Calculated properties

We ran PBEsol ΔSCF on r²SCAN geometries on a complex of a Zr-on-La substitution and interstitial H in hexagonal La2O3 (charge +2, on the O site with 4 La at 2.37 to 2.45 Å, atom: O with 1 H at 0.99 Å, 5 La at 2.54 to 2.96 Å and 2 O at 2.64 to 2.88 Å, 1.0 Å from the defect) (remark: such values missed their lab check) and found that its O 1s BE shift referenced to the same crystallographic site in the pristine host is 2.20 eV and its O 1s binding energy minus its site-averaged value in the defect-free lattice is 1.95 eV.
We ran PBEsol ΔSCF on HSE06 geometries on an O atom (bonded to 1 H at 0.96 Å and 1 Si at 1.64 Å with an angle of 114°; bonded to the added H; 1.7 Å into the amorphous SiO2 from the interface) at interstitial H (charge 0; spin moment 1 μB; 1.8 Å into the amorphous SiO2 from the interface) in a stack of SiO2 on 4H-SiC(1-100) (remark: atoms' shifts narrowly missed their lab check; one small model of the interface; the mean of any spin-split line; its carriers may lie in a trap of the stack's own; the H stays a proton, with its electrons on the stack's own atoms) and found that its ΔEB(O 1s) referenced to the average line position inside the a-SiO2 layer without the defect is -0.50 eV.
When a complex of interstitial H and interstitial H in alpha-quartz GeO2 (charge 0, atom: O with 2 Ge at 1.74 to 1.75 Å, 2.2 Å from the defect) is calculated with PBEsol ΔSCF on r²SCAN geometries (remark: such values missed their lab check), the O 1s core-electron binding energy shift (ΔCEBE) relative to the pristine lattice is -0.12 eV.
When an O atom (neighbours Ga at 2.04 Å (which has 5 O), In at 2.21 Å (6 O), In at 2.27 Å (6 O), In at 2.29 Å (6 O)) in amorphous oxide with a metal composition of In:Ga:Zn = 2:1:2 (defect-free, quenched sample 7) is calculated with HSE06 ΔSCF on r²SCAN geometries (remark: not checked against measurements; a learned potential made the glass), the O 1s chemical shift in binding energy, referenced to the average of all O sites in the defect-free film is -0.58 eV.
When an O atom (bonded to 4 Zr at 2.08 to 2.40 Å; 2.6 Å from the defect's centre; 6.0 Å into the amorphous ZrO2 from the interface) at an O vacancy (charge +2; 5.7 Å into the amorphous ZrO2 from the interface) in a stack of a-ZrO2-coated a-Al2O3 is calculated with PBEsol ΔSCF on HSE06 geometries (remark: atoms' shifts narrowly missed their lab check; one small model of the interface; includes a wider rearrangement of the stack), the ΔEB(O 1s) relative to the same atom in the defect-free system is -0.17 eV, the O 1s initial-state shift referenced to the same atom without the defect is 0.01 eV and the final-state contribution to the O 1s core-level shift relative to the same atom without the defect is -0.18 eV.
When an O atom (bonded to 3 Hf at 1.99 to 2.17 Å; 0.2 Å from the defect's centre; 6.2 Å into the amorphous HfO2 from the interface) at an O vacancy (charge +2; 6.4 Å into the amorphous HfO2 from the interface) in a stack of amorphous HfO2 on monolayer WSe2 is calculated with HSE06 ΔSCF on HSE06+D3(BJ) geometries (remark: atoms' shifts narrowly missed their lab check; one small model of the interface; includes a wider rearrangement of the stack; an unsure alignment; atoms move off their sites; the defect has rebonded away from its first site), the ΔEB(O 1s) relative to the same atom in the defect-free system is 0.39 eV.
When an O atom (of a hydroxyl; neighbours Zn at 1.93 Å (which has 4 O), Zn at 1.93 Å (4 O); H at 1.022 Å; 1.02 Å from the defect) at interstitial H (charge -1; as a hydroxyl; nearest metals Zn at 2.4 Å, Zn at 2.6 Å, Zn at 2.7 Å, Zn at 2.9 Å and Zn at 3.0 Å) in non-crystalline In-Zn oxide of metal composition In:Zn = 1:5 is calculated with HSE06 ΔSCF on r²SCAN geometries (remark: a learned potential made the glass; it may ionize in a larger cell; metals trap two of the electrons, and in HSE06 such forms are almost never as stable as charge +1; without the cell's charged background, about 0.2 eV higher per unit of positive charge), the O 1s chemical shift in binding energy, referenced to the average of all O sites in the defect-free film is 0.32 eV.
We ran HSE06 ΔSCF on an O atom (bonded to 1 H at 0.97 Å and 1 In at 2.09 Å with an angle of 106°; bonded to the added H; 2.6 Å into the amorphous InGa3Zn2O8 from the interface) at a Ga vacancy with added 3 H (charge 0; 2.5 Å into the amorphous InGa3Zn2O8 from the interface) in a stack of a-HfO2-coated a-InGa3Zn2O8 (remark: atoms' shifts narrowly missed their lab check; one small model of the interface) and found that its ΔEB(O 1s) relative to the same atom in the defect-free system is 0.77 eV.
We ran HSE06 ΔSCF on r²SCAN geometries on an O atom (neighbours Ga at 1.79 Å (which has 4 O), Ga at 1.84 Å (4 O), Ga at 1.95 Å (6 O); 3.03 Å from the defect) at an O vacancy holding one H (charge +1; as H on metal; the missing O was bonded to 4 Ga; nearest metals Ga at 1.9 Å, Ga at 2.1 Å, Ga at 2.5 Å, Ga at 2.7 Å and Ga at 3.0 Å) in non-crystalline In-Ga oxide of metal composition In:Ga = 1:5 (remark: not checked against measurements; a learned potential made the glass; the structure isn't a minimum in HSE06; includes a lasting rearrangement of the glass; without the cell's charged background, about 0.2 eV higher per unit of positive charge) and found that its O 1s chemical shift in binding energy, referenced to the average of all O sites in the defect-free film is -0.04 eV.
When an O atom (bonded to C and Ru, and to Ru of the surface; O-C 1.39 Å, O-Ru 2.08 Å, O-surface Ru 2.04 Å) of intact adsorbed Ru(acac)3 on adsorbate-free Ru(0001) (coverage 0.63 per nm²) is calculated with RPBE ΔSCF on r²SCAN+rVV10 geometries (remark: not checked against measurements; partly dissociated, with a bond stretched by over 18%), the shift in O 1s core ionisation energy (binding energy plus adsorbate-free surface work function) relative to oxygen attached to 2 H in H2O gas is -3.79 eV.
We ran PBEsol ΔSCF on r²SCAN+rVV10 geometries on an O atom (bonded to C, and to Hf of the surface; accepting an H bond from O) of intact adsorbed hexafluoroacetylacetone (enol) on hydroxylated monoclinic HfO2(001), with 7.6 bridging OH per nm² (coverage 0.95 per nm²) (remark: not checked against measurements; at best metastable, as a reacted form is lower) and found that its O 1s binding energy shift with respect to O bonded to C in Hhfac vapor is -2.35 eV.
We ran r²SCAN ΔSCF on HSE06 geometries on an O atom (bonded to 2 Si at 1.57 to 1.75 Å with an angle of 136°; 2.3 Å from the defect's centre; 3.1 Å into the amorphous SiO2 from the interface) at interstitial H (charge -1; 4.5 Å into the amorphous SiO2 from the interface) in a stack of SiO2 on Si0.75Ge0.25(001) pseudomorphic to Si (remark: atoms' shifts narrowly missed their lab check; one small model of the interface; the alloy is an ordered stand-in) and found that its ΔEB(O 1s) referenced to the average line position inside the a-SiO2 layer without the defect is -2.67 eV.
When an O atom (neighbours Ga at 1.84 Å (which has 4 O), Zn at 1.87 Å (4 O), In at 2.12 Å (5 O); 3.91 Å from the defect) at an O vacancy holding one H (charge -1; as H on metal; the missing O was bonded to 2 In and 1 Ga; nearest metals In at 1.6 Å, In at 2.1 Å, Ga at 2.4 Å, Zn at 3.6 Å and In at 3.9 Å) in amorphous In-Ga-Zn oxide (In:Ga:Zn = 10:1:1) is calculated with HSE06 ΔSCF on r²SCAN geometries (remark: not checked against measurements; a learned potential made the glass; it may ionize in a larger cell; metals trap two of the electrons, and in HSE06 such forms are almost never as stable as charge +1; without the cell's charged background, about 0.2 eV higher per unit of positive charge), the O 1s chemical shift in binding energy, referenced to the average of all O sites in the defect-free film is 0.01 eV.
We ran r²SCAN ΔSCF on an O atom (neighbours Ga at 1.88 Å (which has 4 O), Ga at 1.99 Å (4 O), Zn at 2.11 Å (4 O), Ga at 2.12 Å (4 O); 3.59 Å from the defect) at interstitial H (charge -1; as H on metal; nearest metals Ga at 1.6 Å, In at 2.1 Å, Zn at 2.9 Å, Zn at 3.4 Å and Zn at 3.4 Å) in amorphous oxide with a metal composition of In:Ga:Zn = 1:2:1 (remark: not checked against measurements; a learned potential made the glass; usually not the lowest form at this charge; includes a lasting rearrangement of the glass; without the cell's charged background, about 0.2 eV higher per unit of positive charge) and found that its O 1s chemical shift in binding energy, referenced to the average of all O sites in the defect-free film is 0.70 eV.
We ran LAK ΔSCF on r²SCAN geometries on an O atom (neighbours Ga at 1.99 Å (which has 4 O), In at 2.16 Å (5 O), In at 2.20 Å (5 O), In at 2.28 Å (4 O); 3.99 Å from the defect) at an O vacancy (charge 0; the missing O was bonded to 3 In; nearest metals In at 1.7 Å, In at 2.0 Å, In at 2.2 Å, In at 3.2 Å and In at 3.3 Å) in non-crystalline In-Ga oxide of metal composition In:Ga = 2:1 (remark: not checked against measurements; a learned potential made the glass) and found that its O 1s chemical shift in binding energy, referenced to the average of all O sites in the defect-free film is 0.52 eV.
We ran HSE06 ΔSCF on r²SCAN geometries on an O atom (neighbours Zn at 1.92 Å (which has 4 O), Zn at 1.95 Å (4 O), Zn at 2.05 Å (3 O), Zn at 2.05 Å (4 O); 3.59 Å from the defect) at an O vacancy holding one H (charge -1; as H on metal; the missing O was bonded to 4 Zn; nearest metals Zn at 1.9 Å, Zn at 2.0 Å, Zn at 2.1 Å, Zn at 2.2 Å and Zn at 3.4 Å) in non-crystalline Ga-Zn oxide of metal composition Ga:Zn = 1:5 (remark: not checked against measurements; a learned potential made the glass; it may ionize in a larger cell; metals trap two of the electrons, and in HSE06 such forms are almost never as stable as charge +1; without the cell's charged background, about 0.2 eV higher per unit of positive charge) and found that its O 1s chemical shift in binding energy, referenced to the average of all O sites in the defect-free film is -0.53 eV.